First-principles data

At the WC level, an arsenic dopant on a selenium site (As$_{Se}$) in ordered ZnSe$_{0.25}$Te$_{0.75}$ (P$\bar{4}$3m, cubic) (sublattice concentration 1/4) shows a calculated largest spacing between adjacent energy levels near the Fermi level of 1.225 eV and a calculated gap between the highest occupied and lowest unoccupied levels of 0.000 eV. At the EV93 level, a Sr$_{2}$Cu$_{2}$ZnO$_{2}$Se$_{2}$(100) slab (I4/mmm, tetragonal) (thickness t = 8.1 Å) shows a conduction band minimum below the vacuum level of 2.9 eV. According to MACE-MPA-0 (machine-learned potential), a tin dopant on a germanium site (Sn$_{Ge}$) (6-fold site) in Ta$_{10}$Ge$_{7}$ (P$\bar{3}$1m, trigonal) (sublattice concentration 1/14) has a ΔE$_{sub}$ of 2.3 eV. According to MACE-MPA-0 (machine-learned potential), RhPt$_{4}$Al$_{5}$ (P4/m, tetragonal) (remark: doubtful: it relaxed to a cell whose proportions differ from the given one's by over 8%) has an atomic volume of 14 Å³ per atom. At the DFT-PBEsol level, the (100) surface of LaNiGe3 (I4mm) (8.7 Å film) shows a surface energy σ of 1.0 J/m^2. At the r2SCAN+SOC level, a neutral iridium monovacancy (V$_{Ir}$) (next to 2 Ir, 8 Nb and 2 Rh) in Nb$_{4}$Ir$_{3}$Rh (Pmmm, orthorhombic) (relative to the pure elements, supercell of 32 atoms) (remark: doubtful: it includes the strain energy of another functional's geometry) shows an energy of formation of 3.3 eV. According to DFT-r2SCAN, TiCo$_{3}$ (I4/mmm, tetragonal) (remark: doubtful) has a net magnetization of 0.9 μB per atom. At the PET-OMat-S (machine-learned potential) level, Zr$_{2}$CrTi$_{2}$Mn (Cmcm, orthorhombic) shows a formation energy from the elements of 0.0 eV/atom. According to HISS, a (110) surface slab of BaPdTe (thickness t ≈ 11 Å (ordered-cell indices), Ca substitution at the outermost Ba sites) has a calculated E$_{g}$^dir of 1.376 eV. At the PET-MAD-S 1.6 (machine-learned potential) level, In$_{4}$GeS$_{3}$ (I4/mmm, tetragonal) shows an elastic modulus C$_{44}$ of 25.66 GPa, a ν$_{VRH}$ of 0.292, a longitudinal acoustic velocity (polycrystalline average) of 4.135 km/s, a v$_{t}$ (polycrystal) of 2.240 km/s and a Debye temperature Θ$_{D}$ from the average sound velocity of 265.0 K. According to DFT-r2SCAN, a neutral cadmium interstitial (Cd$_{i}$) in La$_{3}$CdAlS$_{7}$ (P6$_{3}$, hexagonal) (calculated in a cell of 24 atoms) has a greatest distance moved by any host atom of 0.503 Å. At the DFT-HSE06 level, the (110) surface of RuCo4Ni (Amm2) (5.3 Å film) shows a WF of 4.2 eV. At the DFT-r2SCAN level, the (101) surface of LaAuO (P4/nmm) (10.6 Å film) shows a surface energy σ of 0.7 J/m^2. According to WC, a TiIrGe(11$\bar{2}$0) slab (P$\bar{6}$m2, hexagonal) (thickness t = 10.6 Å) has a density of states within about 0.2 eV of the Fermi energy of 0.950 states/eV per atom. According to DFT-r2SCAN, the (100) surface of Pd5Ag7 (C2/m) (12.9 Å film) has a density of states within about 0.2 eV of the Fermi energy of 0.381 states/eV per atom. According to MS1, Ba substituting for K (next to 3 Bi and 6 K) in RbK2Bi (P-6m2) (1 in 12) (remark: doubtful: it includes the strain energy of another functional's geometry) has a ΔE$_{sub}$ of -0.5 eV.